Computed values

Crystal; System; Functional; Remark; Vertical trap level above EV of GaN, charge state 0 → -1 [eV]; Reorganisation energy released in charge state -1 after vertical charge transition from 0 [eV]; Vertical trap level above EV of GaN, charge state -1 → 0 [eV]; Reorganisation energy released in charge state 0 after vertical charge transition from -1 [eV]; Mass-weighted displacement ΔQ between charge states 0 and -1 [amu^½ Å]
N vacancy near the interface of SiO2 on the polar faces of GaN; interface 2: N-polar GaN(000-1) against SiO2, site 0.7 Å into GaN with 3 Ga and 1 Si neighbours; HSE06; "one site in one model; a metastable level; this method missed its lab check; includes rebonding"; 3.75; 0.90; 1.86; 0.99; 5.1
Ga vacancy near the interface between Al2SiO5 and GaN(0001); interface 1: Ga-polar GaN(0001) against Al2SiO5, site 0.8 Å into GaN with 3 N and 1 O neighbours; HSE06; "one site in one model; a metastable level; a broken-symmetry spin state; this method missed its lab check"; 1.93; 0.63; 0.59; 0.72; 2.1